Formula & Symmetry & Case & Functional & Remark & Result & experiment \\
\hline
Au9Sn & C2/m & - & SevenNet-l3i5 (machine-learned potential) & - & atomic volume 18.8 Å^3/atom & - \\
RhCo$_4$Al$_5$ & #123 & - & PBEsol & - & density of states within about 0.4 eV of the Fermi energy 0.467 states/eV per atom & - \\
MnAsSe4 & C2/m & sheet, 1 layer & rVV10 & - & calculated band gap 0.00 eV & - \\
CoAu2CuSn4 & P3m1 & neutral Cu-on-Au antisite (next to 1 Au, 1 Cu and 6 Sn), 32-atom cell & r²SCAN & - & mean outward displacement of first-shell atoms from the defect site -0.088 Å; largest atomic shift in the host crystal 0.117 Å & - \\
Sc$_3$Ru$_2$In$_3$ & #189 & gallium atom occupying an indium lattice site (Ga$_{In}$), 1 in 9 & HSE06 & - & substitutional energy -0.12 eV & - \\
YMnCo4 & F-43m & neutral Mn-on-Y antisite, 24-atom cell & optPBE-vdW & - & density of states within about 0.4 eV of the Fermi energy 1.127 states/eV per atom; DOS spin polarization near E$_F$ -56.54 %; total spin magnetic moment of the cell 41.8 μB; maximum atom-resolved spin moment 3.623 μB & - \\
Cs$_2$InCrBr$_6$ & #225 & - & PBEsol+DMFT & not the ground state & largest lasting magnetic moment of any d shell in the paramagnetic regime 3.314 μB; largest unscreened (instantaneous) d-shell local moment 3.483 μB & - \\
Mn$_2$Co$_3$Si & #65 & - & r²SCAN & - & formation energy -0.36 eV per atom & - \\
RuPd$_3$Ge$_4$ & #6 & - & LDA & - & density of states within about 0.4 eV of the Fermi energy 0.349 states/eV per atom & - \\
TaV2N & C2/m & - & PBEsol & - & formation energy -0.81 eV per atom & - \\
ZrTi$_2$SnSe$_8$ & - & neutral selenium vacancy (V$_{Se}$) (next to 1 Sn and 2 Ti) in a sheet, 24-atom cell & HSE06 & doubtful & ionization potential 5.99 eV & - \\
Sr2AlNbO6 & I4/m & neutral Al vacancy, 40-atom cell & rMS-RPBEl & doubtful: the moment doesn't fit the electron count, so bands are partly filled on this k-mesh & calculated largest energy gap near the Fermi level 2.880 eV; calculated energy of the lowest unoccupied state relative to the highest occupied state 0.000 eV & - \\
In$_6$N$_3$PAs$_2$ & #157 & - & r²SCAN & - & atomic volume 21.1 Å^3/atom & - \\
Pb$_5$STe$_4$ & #12 & (0 1 0) facet, 9.0 Å film & HSE06 & - & calculated band gap 1.36 eV & - \\
V12CuGe3 & Pmmm & neutral V vacancy (site 5 of 5), 32-atom cell, from the pure elements & SOGGA11 & doubtful: it includes the strain energy of another functional's geometry & defect formation enthalpy ΔH$_f$ 1.13 eV & - \\
Sc2Ir3Zn & P-3m1 & (10-10) surface, 11.5 Å film & r²SCAN+SOC & - & surface energy 2.23 J m-2 & - \\
CsIBr2 & R-3m & - & HSE06 & - & formation energy -1.12 eV per atom & - \\
La2AuGe & Fm-3m & (110) surface, 10.5 Å film & r²SCAN+SOC & - & work function φ 2.89 eV & - \\
BaPb$_3$ & #166 & - & optB88-vdW & doubtful: it includes the strain energy of another functional's geometry & formation energy -0.40 eV per atom & formation enthalpy -176 kJ/mol \\
CuSbSnS$_4$ & #74 & lead atom occupying a tin lattice site (Pb$_{Sn}$), 1 in 4 & HSE12s+SOC & - & density of states within about 0.4 eV of the Fermi energy 0.259 states/eV per atom & - \\
Au$_5$GaSn$_4$ & #1 & neutral gold vacancy (V$_{Au}$) (site 4 of 5), 30-atom cell, from the pure elements & HSE06 & doubtful: it includes the strain energy of another functional's geometry & defect formation enthalpy ΔH$_f$ 0.61 eV & - \\
AgCuSn & #139 & - & PET-OMAD-S (machine-learned potential) & without LO-TO splitting & highest-frequency Γ mode without LO–TO splitting 182 cm^-1 & - \\
CsAgBiCl6 & C2 & (100) surface, 10.7 Å film & r²SCAN+rVV10 & doubtful: the average over energy may be far from the value at the Fermi level itself, and can even change the other way & density of states within about 0.2 eV of the Fermi energy 0.436 states/eV per atom & - \\
Ti$_5$Pt$_5$Ge$_3$Si$_2$ & #8 & lead atom occupying a silicon lattice site (Pb$_{Si}$) (site 2 of 2), 1 in 6 & HSE06 & - & calculated largest energy gap near the Fermi level 1.639 eV; calculated energy of the lowest unoccupied state relative to the highest occupied state 1.639 eV & - \\
C15 HfFe2 & Fd-3m & Ta substituting for Hf, 6.25% Ta & PBEsol & - & density of states within about 0.4 eV of the Fermi energy 0.921 states/eV per atom; DOS spin polarization near E$_F$ -13.19 %; total spin magnetic moment of the cell 48.42 μB; maximum atom-resolved spin moment 1.741 μB & - \\
YMoN$_3$ & #11 & (1 1 0) facet, 11.9 Å film & HSE06 & - & calculated band gap 2.38 eV & - \\
LiBa$_2$RuO$_6$ & #225 & nickel atom occupying a lithium lattice site (Ni$_{Li}$), 1 in 4 & r²SCAN & - & density of states within about 0.4 eV of the Fermi energy 0.366 states/eV per atom; DOS spin polarization near E$_F$ 79.87 %; total spin magnetic moment of the cell 7 μB; maximum atom-resolved spin moment 1.726 μB & - \\
L21 HfNi$_2$Al & - & (1 1 0) facet, 10.6 Å film & PBEsol & - & density of states within about 0.2 eV of the Fermi energy 0.615 states/eV per atom & - \\
Hf$_4$SnS$_{10}$ & #12 & ultrathin sheet, 1 layer & r²SCAN+D3(BJ) & - & calculated band gap 1.42 eV & - \\
Ag$_2$Cr$_2$SiS$_6$ & #12 & - & HSE06 & not the ground state & net magnetic moment μ 0.55 μB per atom & - \\
Pd$_3$AgZn & #12 & - & PBEsol & - & calculated band gap 0.00 eV & - \\
Zn3Se2Te & C222 & neutral Se vacancy (site 1 of 3), 24-atom cell & r²SCAN & - & mean outward displacement of first-shell atoms from the defect site -0.029 Å; largest atomic shift in the host crystal 0.948 Å & - \\